Relaxed structures from a DFT study of C on O's site next to Sc on Hf's site in HfZrO4 (Pc)

They can include metastable forms and reference structures, such as a clean host or a free molecule. Learned potentials proposed many of the starting structures, and made any amorphous part.

A periodic cell (CHf23O95ScZr24, charge +1), relaxed in HSE06:
144
Lattice="-5.2703 -10.0914 5.0721 -5.2277 5.0457 -10.1443 5.2845 -5.0457 -10.1443" pbc="T T T"
Zr -0.028 -1.099 -17.901
O -1.343 -4.854 -16.5
O -1.32 -0.022 -16.486
O -3.21 -2.83 -15.933
Hf -2.388 -6.213 -15.226
Sc 0.266 -4.128 -15.211
Hf -2.466 -1.11 -15.165
C -0.571 -2.242 -14.337
O -3.818 -5.274 -13.955
O -1.2 -4.941 -13.916
O -3.818 -0.199 -13.932
O -1.297 0.372 -13.913
O 0.466 -2.811 -13.547
O -1.801 -2.275 -13.453
O -4.53 -7.939 -13.411
O -1.9 -7.256 -13.412
O -4.458 -2.867 -13.421
Zr -2.737 -8.902 -12.66
Zr -5.405 -6.257 -12.685
Zr -0.132 -6.252 -12.654
Zr -2.783 -3.99 -12.657
Zr -2.79 1.241 -12.658
Zr 2.53 -3.909 -12.645
Zr -0.167 -0.981 -12.635
O -4.034 -10.307 -11.419
O -1.403 -9.927 -11.394
O -4.013 -5.259 -11.405
O 1.231 -5.218 -11.383
O -1.388 -4.876 -11.375
O 3.852 -4.863 -11.412
O -4.014 -0.175 -11.405
O -1.401 0.233 -11.37
O -3.334 -7.917 -10.857
O -5.986 -7.303 -10.9
O -0.707 -7.259 -10.863
O -3.319 -2.857 -10.9
O 1.902 -2.827 -10.931
O -5.955 -2.199 -10.869
O -0.701 -2.161 -10.864
O -3.345 2.22 -10.854
Hf -2.475 -11.311 -10.149
Hf -5.056 -8.943 -10.129
Hf 0.191 -8.938 -10.132
Hf -2.425 -6.241 -10.115
Hf 2.811 -6.236 -10.121
Hf -5.045 -3.866 -10.139
Hf 0.187 -3.837 -10.132
Hf -2.43 -1.179 -10.126
Hf -5.064 1.171 -10.141
O -3.811 -10.229 -8.873
O -1.188 -9.928 -8.872
O -3.8 -5.219 -8.878
O 1.468 -5.214 -8.856
O -1.167 -4.866 -8.866
O -6.429 -4.85 -8.89
O 4.085 -4.832 -8.909
O -3.817 -0.154 -8.888
O -6.448 0.185 -8.888
O -1.175 0.177 -8.863
O -1.99 -12.292 -8.342
O -4.54 -7.898 -8.34
O 0.739 -7.908 -8.34
O -1.892 -7.216 -8.325
O 3.395 -7.2 -8.271
O -7.197 -7.141 -8.284
O -4.52 -2.863 -8.346
O 0.747 -2.867 -8.33
O -7.166 -2.175 -8.339
O -1.899 -2.183 -8.336
O -4.559 2.18 -8.325
Zr -0.146 -11.264 -7.611
Zr -2.754 -8.891 -7.592
Zr 2.501 -8.915 -7.613
Zr -5.392 -6.212 -7.604
Zr -0.122 -6.224 -7.6
Zr -8.024 -3.86 -7.614
Zr -2.76 -3.866 -7.591
Zr 2.496 -3.861 -7.583
Zr -5.387 -1.178 -7.616
Zr -0.134 -1.169 -7.606
Zr -2.786 1.181 -7.574
O -3.929 -0.311 -6.371
O 1.24 -10.25 -6.34
O -3.995 -10.218 -6.312
O -1.385 -9.898 -6.332
O -9.286 -5.208 -6.34
O -4.019 -5.232 -6.333
O 1.24 -5.219 -6.318
O -1.381 -4.867 -6.328
O -6.645 -4.838 -6.335
O -1.371 0.196 -6.318
O -0.728 -12.275 -5.818
O -3.324 -7.881 -5.781
O -5.953 -7.216 -5.782
O -0.672 -7.232 -5.789
O -3.304 -2.904 -5.755
O 1.94 -2.888 -5.773
O -8.592 -2.838 -5.807
O -5.944 -2.178 -5.789
O -0.698 -2.19 -5.801
O -3.455 2.199 -5.835
Hf 0.201 -13.917 -5.1
Hf -2.452 -11.249 -5.084
Hf 0.205 -8.91 -5.065
Hf -7.671 -6.216 -5.083
Hf -2.434 -6.213 -5.06
Hf -5.062 -3.873 -5.064
Hf 0.165 -3.869 -5.069
Hf -2.426 -1.191 -5.072
Hf -5.064 -8.883 -5.028
O -3.814 -10.267 -3.796
O -1.184 -9.91 -3.813
O -9.074 -5.219 -3.831
O -3.822 -5.239 -3.799
O -6.45 -4.871 -3.8
O -1.193 -4.869 -3.796
O -3.804 -0.191 -3.771
O -1.188 0.17 -3.794
O -1.929 -12.278 -3.29
O -7.185 -7.228 -3.273
O -1.901 -7.236 -3.264
O -4.553 -2.879 -3.251
O 0.691 -2.864 -3.272
O -4.545 -7.915 -3.237
O -1.917 -2.185 -3.243
Zr -2.77 -8.914 -2.518
Zr -5.428 -6.23 -2.52
Zr -0.155 -6.241 -2.52
Zr -2.786 -3.87 -2.531
Zr -0.153 -1.182 -2.521
O -4.023 -10.293 -1.255
O -1.4 -9.931 -1.261
O -4.05 -5.235 -1.254
O -1.413 -4.864 -1.26
O -3.356 -7.908 -0.716
O -6.019 -7.251 -0.715
O -3.35 -2.862 -0.705
O -0.723 -2.163 -0.684
Hf -2.459 -11.265 0.014
Hf -5.086 -8.925 0.001
Hf -2.463 -6.223 0.004
O -3.842 -10.263 1.263
O -3.845 -5.235 1.267
O -4.59 -7.911 1.813

A periodic cell (CHf23O95ScZr24, charge -1), relaxed in HSE06:
144
Lattice="-5.2703 -10.0914 5.0721 -5.2277 5.0457 -10.1443 5.2845 -5.0457 -10.1443" pbc="T T T"
Zr -0.087 -1.167 -17.72
O -1.359 -4.827 -16.495
O -1.393 0.177 -16.454
O -0.665 -2.168 -15.915
Hf -2.412 -6.194 -15.274
Hf 0.211 -3.896 -15.188
Hf -2.431 -1.198 -15.212
O -3.796 -5.229 -13.965
O -1.179 -4.894 -13.946
O -3.79 -0.178 -13.947
O -1.176 0.168 -13.935
O -1.901 -7.27 -13.623
O -4.468 -7.919 -13.36
O -4.518 -2.861 -13.413
O 0.734 -2.852 -13.404
O -1.895 -2.174 -13.397
Zr -2.61 -8.904 -12.676
Zr -5.345 -6.228 -12.683
Zr -2.749 -3.872 -12.677
Zr 2.5 -3.893 -12.666
Zr -2.77 1.189 -12.668
Zr -0.118 -1.2 -12.645
Zr -0.311 -6.352 -12.54
O -4.032 -10.133 -11.387
O -1.416 -10.126 -11.423
O 1.233 -5.251 -11.414
O -4.013 -5.193 -11.417
O 3.872 -4.862 -11.383
O -1.338 -4.749 -11.397
O -4.028 -0.172 -11.407
O -1.399 0.194 -11.402
C -1.252 -7.559 -11.035
O -2.709 -7.854 -10.858
O -5.82 -7.245 -10.85
O 1.934 -2.852 -10.863
O -3.316 -2.841 -10.866
O -5.952 -2.184 -10.88
O -3.348 2.213 -10.892
O -0.67 -2.144 -10.826
Hf 0.207 -3.87 -10.154
Hf -2.45 -11.308 -10.108
Hf -5.129 -8.974 -10.066
Hf 0.174 -8.973 -10.137
Hf 2.807 -6.212 -10.146
Hf -5.052 -3.862 -10.141
Hf -2.43 -1.171 -10.134
Hf -5.073 1.181 -10.146
Sc -2.427 -5.984 -10.05
O -3.826 -10.277 -8.867
O -1.199 -9.925 -8.861
O 1.445 -5.221 -8.883
O -6.434 -4.863 -8.875
O 4.088 -4.869 -8.858
O -3.807 -0.15 -8.893
O -6.45 0.188 -8.894
O -1.175 0.179 -8.873
O -3.86 -5.157 -8.823
O -1.164 -4.798 -8.837
O -4.508 -7.898 -8.376
O 0.708 -7.927 -8.35
O -7.13 -7.248 -8.357
O -4.521 -2.815 -8.367
O -7.162 -2.184 -8.365
O -4.545 2.196 -8.355
O -1.902 -12.292 -8.321
O 3.343 -7.217 -8.34
O 0.739 -2.861 -8.322
O -1.914 -2.154 -8.323
O -1.934 -7.152 -8.165
Zr -0.136 -11.296 -7.592
Zr -2.755 -8.875 -7.598
Zr 2.475 -8.902 -7.623
Zr -5.378 -6.209 -7.604
Zr -0.168 -6.235 -7.605
Zr -8.02 -3.855 -7.603
Zr 2.487 -3.867 -7.603
Zr -2.769 -3.841 -7.582
Zr -5.395 -1.167 -7.627
Zr -0.138 -1.188 -7.604
Zr -2.771 1.18 -7.605
O -4.033 -0.179 -6.351
O -4.024 -10.265 -6.328
O 1.222 -10.26 -6.343
O -1.395 -9.908 -6.322
O -9.289 -5.225 -6.317
O -4.03 -5.218 -6.306
O 1.226 -5.23 -6.332
O -6.661 -4.87 -6.33
O -1.396 -4.846 -6.311
O -1.404 0.175 -6.326
O -5.973 -2.196 -5.882
O -0.697 -12.281 -5.766
O -3.337 -7.906 -5.768
O 1.925 -7.91 -5.803
O -5.959 -7.247 -5.812
O 1.963 -2.867 -5.78
O -8.615 -2.837 -5.836
O -3.334 -2.841 -5.804
O -0.687 -2.191 -5.794
O -3.376 2.228 -5.849
O -0.683 -7.214 -5.742
Hf -2.437 -11.268 -5.062
Hf -5.073 -8.921 -5.066
Hf 0.179 -8.915 -5.064
Hf -7.693 -6.226 -5.068
Hf -2.441 -6.216 -5.069
Hf 0.187 -3.876 -5.073
Hf -5.072 -3.836 -5.065
Hf -2.443 -1.168 -5.058
Hf 0.216 -13.958 -5.028
O -3.739 -0.082 -3.87
O -3.814 -10.287 -3.803
O -1.192 -9.908 -3.799
O -9.046 -5.241 -3.794
O -3.81 -5.227 -3.794
O -6.406 -4.89 -3.8
O -1.19 -4.859 -3.801
O -1.149 0.156 -3.788
O -4.544 -7.951 -3.257
O -7.161 -7.259 -3.302
O -1.93 -7.222 -3.253
O 0.71 -2.866 -3.268
O -4.517 -2.829 -3.331
O -1.914 -2.179 -3.263
O -1.898 -12.274 -3.249
Zr -2.771 -8.925 -2.531
Zr -5.402 -6.276 -2.515
Zr -0.163 -6.227 -2.537
Zr -2.812 -3.848 -2.544
Zr -0.147 -1.189 -2.516
O -4.024 -10.297 -1.259
O -1.403 -9.931 -1.256
O -4.039 -5.251 -1.261
O -1.436 -4.847 -1.262
O -3.5 -2.797 -0.758
O -3.341 -7.92 -0.727
O -5.978 -7.312 -0.705
O -0.777 -2.211 -0.735
Hf -2.43 -11.273 0.009
Hf -5.07 -8.951 0.008
Hf -2.463 -6.23 -0.01
O -3.8 -10.296 1.275
O -3.833 -5.275 1.288
O -4.564 -7.934 1.805

A periodic cell (CHf23O95ScZr24, charge -3), relaxed in HSE06:
144
Lattice="-5.2703 -10.0914 5.0721 -5.2277 5.0457 -10.1443 5.2845 -5.0457 -10.1443" pbc="T T T"
Zr -0.11 -1.171 -17.744
O -1.37 -4.848 -16.463
O -1.383 0.145 -16.481
O -0.679 -2.202 -15.938
Hf -2.415 -6.235 -15.214
Hf 0.201 -3.879 -15.212
Hf -2.417 -1.185 -15.211
O -3.796 -5.223 -13.963
O -1.15 0.138 -13.96
O -1.164 -4.869 -13.939
O -3.794 -0.2 -13.945
O -4.512 -7.924 -13.407
O -1.89 -7.214 -13.387
O -4.533 -2.875 -13.42
O 0.73 -2.88 -13.407
O -1.89 -2.199 -13.412
Zr -2.755 -8.905 -12.668
Zr -5.407 -6.229 -12.675
Zr -0.123 -6.226 -12.671
Zr -2.768 -3.87 -12.663
Zr 2.503 -3.866 -12.684
Zr -0.123 -1.189 -12.676
Zr -2.756 1.173 -12.67
O -4.017 -10.269 -11.395
O -1.384 -9.901 -11.388
O -3.986 -5.278 -11.408
O 1.26 -5.23 -11.398
O -1.366 -4.855 -11.4
O 3.884 -4.857 -11.412
O -4.032 -0.202 -11.386
O -1.388 0.162 -11.403
O -5.967 -7.312 -10.983
O -3.293 -7.915 -10.855
O -0.677 -7.223 -10.859
O -3.286 -2.847 -10.904
O 1.938 -2.85 -10.889
O -0.673 -2.185 -10.856
O -5.956 -2.178 -10.849
O -3.321 2.173 -10.842
Hf -2.431 -11.261 -10.142
Hf -5.07 -8.883 -10.134
Hf 0.204 -8.909 -10.141
Hf -2.428 -6.21 -10.14
Hf 2.846 -6.204 -10.129
Hf -5.115 -3.938 -10.117
Hf 0.218 -3.865 -10.134
Hf -2.439 -1.192 -10.136
Hf -5.055 1.18 -10.142
O -3.8 -10.291 -8.87
O -1.174 -9.911 -8.887
O -3.737 -5.188 -8.878
O 1.475 -5.201 -8.862
O -1.147 -4.862 -8.875
O 4.108 -4.876 -8.884
O -3.797 -0.161 -8.874
O -6.428 0.212 -8.871
O -1.172 0.193 -8.869
C -6.484 -4.837 -8.843
O -4.505 -7.904 -8.386
O -1.915 -12.261 -8.333
O 0.727 -7.904 -8.334
O -7.133 -7.348 -8.319
O -1.888 -7.218 -8.337
O 3.345 -7.218 -8.327
O 0.72 -2.854 -8.345
O -4.481 -2.8 -8.343
O -1.89 -2.169 -8.336
O -7.192 -2.082 -8.268
O -4.541 2.182 -8.326
Zr -7.976 -3.942 -7.666
Zr -0.126 -11.285 -7.625
Zr -2.787 -8.888 -7.624
Zr 2.499 -8.913 -7.606
Zr -5.461 -6.166 -7.632
Zr -0.126 -6.217 -7.602
Zr -2.769 -3.849 -7.6
Zr -5.406 -1.192 -7.605
Zr -0.123 -1.167 -7.597
Zr -2.772 1.182 -7.597
Zr 2.494 -3.809 -7.546
O -1.391 -9.9 -6.363
O -4.026 -10.266 -6.346
O 1.234 -10.281 -6.347
O -9.267 -5.253 -6.324
O 1.228 -5.264 -6.319
O -4.009 -5.209 -6.324
O -1.384 -4.852 -6.33
O -4.028 -0.178 -6.326
O -1.416 0.18 -6.331
O -6.654 -4.855 -6.226
O -0.699 -12.285 -5.826
O -3.333 -7.899 -5.803
O 1.924 -7.914 -5.796
O -0.709 -7.235 -5.796
O -3.339 -2.851 -5.777
O 1.88 -2.886 -5.815
O -5.942 -2.177 -5.766
O -0.718 -2.178 -5.782
O -3.342 2.188 -5.778
O -5.989 -7.248 -5.729
O -8.585 -2.855 -5.729
Hf 0.218 -13.954 -5.074
Hf -2.434 -11.253 -5.104
Hf -5.074 -8.906 -5.07
Hf 0.183 -8.924 -5.086
Hf -2.444 -6.212 -5.075
Hf -5.077 -3.888 -5.061
Hf 0.208 -3.857 -5.064
Hf -2.453 -1.172 -5.07
Hf -7.695 -6.233 -5.047
O -1.198 -9.921 -3.862
O -3.813 -10.278 -3.826
O -9.069 -5.231 -3.788
O -3.817 -5.224 -3.798
O -6.438 -4.867 -3.755
O -1.202 -4.873 -3.796
O -3.84 -0.192 -3.799
O -1.247 0.208 -3.81
O -1.92 -12.28 -3.335
O -4.558 -7.907 -3.28
O -1.929 -7.229 -3.269
O -1.932 -2.168 -3.261
O -7.195 -7.211 -3.216
O -4.552 -2.874 -3.242
O 0.671 -2.906 -3.226
Zr -0.149 -1.167 -2.552
Zr -2.774 -8.936 -2.523
Zr -5.402 -6.241 -2.511
Zr -0.167 -6.245 -2.515
Zr -2.776 -3.863 -2.524
O -1.37 -9.896 -1.359
O -4.075 -10.211 -1.307
O -4.045 -5.214 -1.257
O -1.422 -4.86 -1.249
O -3.364 -7.873 -0.747
O -5.987 -7.235 -0.715
O -3.339 -2.845 -0.711
O -0.719 -2.185 -0.706
Hf -5.076 -8.937 0.003
Hf -2.446 -6.243 0.029
Sc -2.409 -11.225 0.076
O -3.969 -10.325 1.261
O -3.836 -5.199 1.257
O -4.549 -7.892 1.763

A periodic cell (CHf23O95ScZr24, charge +1), relaxed in DD-r2SCAN (20.5% exact exchange):
144
Lattice="-5.2573 -10.0683 5.0593 -5.2122 5.0342 -10.1186 5.2723 -5.0342 -10.1186" pbc="T T T"
Zr -0.027 -1.102 -17.854
O -1.33 -4.842 -16.462
O -1.308 -0.021 -16.441
O -3.196 -2.829 -15.882
Hf -2.381 -6.198 -15.19
Sc 0.268 -4.124 -15.179
Hf -2.461 -1.108 -15.128
C -0.548 -2.237 -14.3
O -3.811 -5.267 -13.924
O -1.199 -4.925 -13.888
O -3.81 -0.206 -13.899
O -1.293 0.367 -13.884
O 0.473 -2.823 -13.497
O -4.523 -7.932 -13.369
O -1.901 -7.228 -13.369
O -4.449 -2.868 -13.382
O -1.794 -2.264 -13.418
Zr -5.385 -6.242 -12.655
Zr -2.728 -8.884 -12.631
Zr -0.128 -6.237 -12.625
Zr -2.768 -3.979 -12.63
Zr 2.518 -3.896 -12.622
Zr -0.156 -0.982 -12.601
Zr -2.778 1.237 -12.626
O -4.013 -10.288 -11.39
O -1.388 -9.9 -11.366
O -3.992 -5.251 -11.378
O 1.236 -5.209 -11.356
O 3.849 -4.844 -11.386
O -3.993 -0.178 -11.377
O -1.374 -4.86 -11.349
O -1.386 0.236 -11.342
O -5.965 -7.285 -10.862
O -3.305 -2.853 -10.864
O 1.901 -2.823 -10.894
O -3.321 -7.903 -10.818
O -0.699 -7.238 -10.824
O -5.933 -2.19 -10.83
O -0.694 -2.153 -10.825
O -3.33 2.209 -10.814
Hf -2.464 -11.282 -10.124
Hf -5.041 -8.926 -10.104
Hf 0.192 -8.919 -10.109
Hf -2.417 -6.224 -10.093
Hf 2.805 -6.216 -10.1
Hf -5.03 -3.862 -10.116
Hf 0.188 -3.832 -10.107
Hf -2.423 -1.173 -10.103
Hf -5.05 1.167 -10.118
O -3.799 -10.21 -8.853
O -1.188 -9.897 -8.854
O -3.795 -5.215 -8.861
O -6.417 -4.834 -8.872
O 4.068 -4.815 -8.888
O -3.813 -0.162 -8.871
O -6.436 0.19 -8.872
O 1.458 -5.209 -8.838
O -1.17 -4.848 -8.848
O -1.179 0.184 -8.845
O -1.986 -12.251 -8.311
O -4.534 -7.892 -8.308
O 0.729 -7.902 -8.31
O -1.894 -7.187 -8.296
O -7.182 -7.118 -8.255
O -4.513 -2.868 -8.316
O 0.739 -2.872 -8.299
O -7.153 -2.16 -8.309
O -1.9 -2.167 -8.306
O -4.553 2.162 -8.293
O 3.378 -7.176 -8.245
Zr -0.143 -11.238 -7.593
Zr -2.74 -8.871 -7.574
Zr 2.497 -8.897 -7.598
Zr -5.373 -6.197 -7.586
Zr -0.119 -6.208 -7.583
Zr -8 -3.854 -7.597
Zr -2.749 -3.859 -7.574
Zr 2.494 -3.855 -7.564
Zr -5.371 -1.176 -7.601
Zr -0.131 -1.166 -7.589
Zr -2.774 1.176 -7.558
O -3.909 -0.315 -6.358
O -3.973 -10.197 -6.296
O 1.246 -10.232 -6.325
O -1.37 -9.871 -6.316
O -9.252 -5.202 -6.325
O -3.998 -5.224 -6.318
O 1.245 -5.212 -6.301
O -1.368 -4.852 -6.313
O -6.618 -4.824 -6.32
O -1.358 0.198 -6.305
O -0.72 -12.241 -5.789
O -3.311 -7.867 -5.753
O -5.932 -7.196 -5.756
O -0.667 -7.212 -5.764
O -8.565 -2.837 -5.781
O -5.923 -2.171 -5.763
O -0.69 -2.182 -5.775
O -3.437 2.188 -5.806
O -3.289 -2.902 -5.728
O 1.94 -2.887 -5.745
Hf 0.199 -13.89 -5.089
Hf -2.443 -11.221 -5.071
Hf 0.205 -8.893 -5.056
Hf -7.652 -6.198 -5.072
Hf -5.048 -3.866 -5.053
Hf 0.166 -3.862 -5.056
Hf -2.418 -1.188 -5.061
Hf -5.05 -8.865 -5.017
Hf -2.426 -6.197 -5.05
O -3.81 -10.251 -3.79
O -1.186 -9.88 -3.806
O -9.056 -5.214 -3.826
O -3.819 -5.236 -3.794
O -6.44 -4.852 -3.795
O -1.195 -4.851 -3.79
O -3.801 -0.204 -3.767
O -1.194 0.178 -3.79
O -1.931 -12.24 -3.272
O -7.174 -7.2 -3.256
O 0.681 -2.868 -3.252
O -4.54 -7.909 -3.218
O -1.903 -7.209 -3.246
O -4.549 -2.886 -3.233
O -1.918 -2.17 -3.225
Zr -2.76 -8.896 -2.513
Zr -5.411 -6.215 -2.516
Zr -0.153 -6.226 -2.514
Zr -2.777 -3.863 -2.527
Zr -0.152 -1.176 -2.517
O -4.003 -10.274 -1.253
O -1.386 -9.905 -1.258
O -4.029 -5.227 -1.253
O -1.4 -4.849 -1.259
O -3.342 -7.895 -0.702
O -5.997 -7.23 -0.701
O -3.338 -2.858 -0.693
O -0.716 -2.151 -0.67
Hf -2.452 -11.239 0.012
Hf -5.073 -8.907 -0.001
Hf -2.457 -6.207 0.001
O -3.841 -10.249 1.255
O -3.842 -5.231 1.258
O -4.585 -7.906 1.817

A periodic cell (CHf23O95ScZr24, charge -1), relaxed in DD-r2SCAN (20.5% exact exchange):
144
Lattice="-5.2573 -10.0683 5.0593 -5.2122 5.0342 -10.1186 5.2723 -5.0342 -10.1186" pbc="T T T"
Zr -0.081 -1.162 -17.675
O -1.344 -4.811 -16.452
O -1.373 0.183 -16.413
O -0.656 -2.158 -15.861
Hf -2.403 -6.177 -15.235
Hf -2.419 -1.189 -15.173
Hf 0.214 -3.887 -15.15
O -3.789 -5.223 -13.933
O -1.181 -4.873 -13.914
O -3.783 -0.183 -13.913
O -1.173 0.18 -13.905
O -1.9 -7.241 -13.579
O -4.51 -2.863 -13.367
O 0.728 -2.856 -13.36
O -1.894 -2.154 -13.35
O -4.46 -7.91 -13.314
Zr -5.326 -6.211 -12.651
Zr -2.601 -8.881 -12.64
Zr -2.738 -3.861 -12.645
Zr 2.495 -3.886 -12.633
Zr -0.112 -1.192 -12.614
Zr -2.757 1.187 -12.636
Zr -0.3 -6.327 -12.514
O -4.007 -10.118 -11.355
O -1.4 -10.098 -11.391
O -3.992 -5.182 -11.387
O 1.239 -5.24 -11.38
O 3.873 -4.845 -11.353
O -1.324 -4.729 -11.369
O -4.005 -0.174 -11.377
O -1.382 0.2 -11.373
C -1.237 -7.534 -10.992
O -2.707 -7.842 -10.816
O -5.8 -7.221 -10.808
O -3.301 -2.836 -10.824
O 1.936 -2.848 -10.821
O -5.93 -2.172 -10.839
O -0.661 -2.131 -10.783
O -3.332 2.205 -10.85
Hf -2.44 -11.278 -10.082
Hf 0.174 -8.956 -10.111
Hf 2.803 -6.194 -10.118
Hf -5.037 -3.853 -10.114
Hf 0.208 -3.858 -10.125
Hf -2.421 -1.163 -10.109
Hf -5.056 1.178 -10.121
Hf -5.104 -8.95 -10.044
Sc -2.422 -5.966 -10.025
O 1.437 -5.214 -8.861
O -6.424 -4.841 -8.854
O -3.802 -0.156 -8.872
O -6.438 0.198 -8.873
O -1.178 0.188 -8.853
O -3.818 -10.259 -8.845
O -1.2 -9.894 -8.839
O -3.857 -5.15 -8.802
O -1.165 -4.777 -8.816
O 4.074 -4.849 -8.837
O -1.903 -12.252 -8.287
O -4.5 -7.888 -8.342
O 0.7 -7.918 -8.316
O -7.116 -7.217 -8.323
O 3.33 -7.187 -8.306
O 0.732 -2.862 -8.287
O -4.515 -2.818 -8.334
O -7.149 -2.165 -8.332
O -1.914 -2.137 -8.291
O -4.538 2.182 -8.323
O -1.938 -7.119 -8.127
Zr -0.133 -11.269 -7.571
Zr -2.742 -8.854 -7.578
Zr 2.471 -8.881 -7.602
Zr -5.362 -6.192 -7.584
Zr -0.162 -6.216 -7.585
Zr 2.485 -3.858 -7.582
Zr -7.996 -3.847 -7.583
Zr -2.759 -3.832 -7.563
Zr -5.378 -1.161 -7.608
Zr -0.135 -1.181 -7.583
Zr -2.76 1.177 -7.586
O -4.001 -10.242 -6.311
O 1.229 -10.237 -6.326
O -1.38 -9.879 -6.305
O -9.254 -5.216 -6.299
O -4.009 -5.208 -6.289
O 1.235 -5.219 -6.314
O -6.633 -4.853 -6.312
O -1.381 -4.828 -6.293
O -4.012 -0.182 -6.331
O -1.391 0.18 -6.308
O -5.953 -2.186 -5.855
O 1.927 -7.894 -5.772
O -5.937 -7.225 -5.783
O -8.588 -2.833 -5.81
O -3.319 -2.838 -5.776
O -0.68 -2.179 -5.763
O -3.362 2.218 -5.819
O -0.689 -12.247 -5.736
O -3.321 -7.891 -5.737
O -0.674 -7.19 -5.713
O 1.963 -2.863 -5.75
Hf -5.057 -8.902 -5.052
Hf 0.181 -8.895 -5.051
Hf -7.67 -6.208 -5.054
Hf -2.432 -6.198 -5.057
Hf 0.188 -3.866 -5.058
Hf -5.057 -3.829 -5.053
Hf 0.216 -13.927 -5.016
Hf -2.429 -11.238 -5.049
Hf -2.438 -1.162 -5.044
O -3.745 -0.097 -3.853
O -3.81 -10.269 -3.795
O -1.195 -9.876 -3.791
O -9.027 -5.233 -3.785
O -3.806 -5.222 -3.787
O -6.393 -4.87 -3.792
O -1.193 -4.838 -3.792
O -1.156 0.166 -3.78
O -7.148 -7.231 -3.282
O -4.51 -2.829 -3.316
O -1.899 -12.233 -3.229
O -4.539 -7.944 -3.236
O -1.932 -7.192 -3.233
O 0.701 -2.869 -3.247
O -1.915 -2.161 -3.243
Zr -2.761 -8.903 -2.524
Zr -5.384 -6.259 -2.51
Zr -0.16 -6.209 -2.53
Zr -2.801 -3.84 -2.537
Zr -0.145 -1.182 -2.509
O -4.003 -10.276 -1.254
O -1.39 -9.902 -1.251
O -4.018 -5.24 -1.257
O -1.421 -4.83 -1.257
O -3.328 -7.904 -0.711
O -5.958 -7.29 -0.688
O -3.486 -2.793 -0.742
O -0.77 -2.2 -0.719
Hf -2.423 -11.243 0.009
Hf -5.057 -8.932 0.009
Hf -2.455 -6.212 -0.01
O -3.799 -10.28 1.27
O -3.83 -5.269 1.282
O -4.56 -7.926 1.812
